Calculated properties

- CsRbHOCl (P1, no. 1): r2SCAN+D3(BJ) electron effective mass 0.43 m0
- BaCF (C2/m): optB88-vdW electron effective mass 0.89 m0
- In2S2Se (I41md): GGA-PBEsol electron effective mass 0.25 m0
- ScNbS4 (P2/c): MVS electron effective mass 0.45 m0
- In3Ga2P4Sb (Cm): GGA-PBEsol electron effective mass 0.05 m0
- Ba2AlNbO6 (Fm-3m, no. 225): TASK (remark: doubtful) electron effective mass 1.13 m0
- Zn2CdC3N6 (C2/m, no. 12): r²SCAN (remark: doubtful) electron effective mass 0.69 m0
- InAlS3 (R3m): r2SCAN+D4 electron effective mass 0.52 m0
- MgCdZnS3 (Imm2, no. 44): optPBE-vdW electron effective mass 0.19 m0
- ordered Cd0.5Zn0.5Sc2O4 (F-43m, no. 216): DFT-LDA electron effective mass 0.39 m0
- Al2S2Se (I4_1md, no. 109): r²SCAN electron effective mass 0.40 m0
- Cu2ZnSiSSe3 (Cm): DFT-LDA electron effective mass 0.10 m0
- Hf2N2Se (Immm): r2SCAN+D3(BJ) (remark: doubtful) electron effective mass 0.45 m0
- MgScNO (Pmma, no. 51): BEEF-vdW electron effective mass 0.81 m0
- Fe3RuGa12 (Amm2, no. 38): r2SCAN+rVV10 electron effective mass 0.90 m0
- Ba2Ag2SeTeCl2 (P4mm): GGA-PBEsol electron effective mass 0.29 m0
- ScBiO4 (C2/c, no. 15): mBEEF electron effective mass 0.41 m0
- Sc4YAlN6 (Amm2, no. 38): TM (remark: doubtful: the gap is so narrow that the bands may be inverted) electron effective mass 0.21 m0
- KSrAs (F-43m, no. 216): WC electron effective mass 0.19 m0
- MgHgCdS3 (Imm2): GGA-PBEsol electron effective mass 0.13 m0
- Rb2AgRhH6 (P-3m1, no. 164): GGA-PBEsol electron effective mass 0.74 m0
- GeSb2STe3 (R3m, no. 160): r²SCAN (remark: doubtful: the gap is so narrow that the bands may be inverted) electron effective mass 0.17 m0
- YInNb2O8 (P2, no. 3): EV93 electron effective mass 2.12 m0
- In2AlP2As (P3m1, no. 156): r²SCAN electron effective mass 0.10 m0